Simulation summary

[GGA-PBEsol] In3Pd4 in R-3, rhombohedral, ε_[1-100] = +0.75%, uniaxial: volume = 16.8 Å³/atom